| formula | symmetry | case | functional | remark | result | observed |
|---|---|---|---|---|---|---|
| tetragonal MgHfN$_{2}$ | #141 | - | DD-r2SCANH with spin-orbit coupling | - | minimum direct energy gap less the fundamental gap with the dielectric-dependent hybrid DD-r²SCANH 0.00 eV | - |
| calcite-type iron borate | #167 | - | r2SCAN | - | theoretical density 4.26 g/cm³; cohesive energy 5.99 eV per atom | density = 4.28 g/cm³ (trigonal, 298 K, X-ray density) |
| monoclinic Cs$_{2}$FeCrS$_{4}$ | #12 | - | r2SCAN+rVV10 | - | formation enthalpy -1.1 eV per atom | - |
| nadorite (PbSbO$_{2}$Cl) | - | - | r2SCAN+rVV10 | - | theoretical density 7.10 g/cm³; E$_{hull}$ (compound itself excluded from the hull) -70 meV per atom; cohesive energy 4.09 eV per atom | density = 7.2 g/cm³ (nadorite) |
| tetragonal RbTcF$_{8}$ | #107 | - | r2SCAN | - | magnetization M 0.0 μB/atom | - |
| hexagonal Au$_{2}$CuSn | #194 | - | r2SCAN | - | formation enthalpy 0.0 eV per atom | - |
| Mn3Ni2Be4Tl | I4/mmm | - | r2SCAN+rVV10 | - | magnetization M 0.0 μB/atom | - |
| Rb7Pd6PtF21 | R-3 | - | r2SCAN | - | theoretical density 5.43 g/cm³; E$_{hull}$ (compound itself excluded from the hull) 46 meV per atom; cohesive energy 3.64 eV per atom | - |
| monoclinic TlLuZr$_{3}$S$_{8}$ | #8 | - | r2SCAN+rVV10 | - | theoretical density 4.87 g/cm³; E$_{hull}$ (compound itself excluded from the hull) 23 meV per atom; cohesive energy 5.55 eV per atom | - |
| monoclinic Li$_{3}$Fe$_{2}$V$_{3}$O$_{8}$ | #12 | - | r2SCAN+U | the magnetic order is undecided | magnetization M 0.4 μB/atom | - |
| hexagonal V$_{3}$Cr$_{3}$BP$_{2}$ | #189 | without spin polarization | r2SCAN | - | atomic volume 11 Å³ per atom | - |
| orthorhombic Zn$_{2}$Ru$_{5}$Se$_{10}$S$_{2}$ | #31 | - | r2SCAN | - | theoretical density 7.02 g/cm³; E$_{hull}$ (compound itself excluded from the hull) 33 meV per atom; cohesive energy 4.04 eV per atom; DOS(E$_{F}$) 0.00 per eV per atom | - |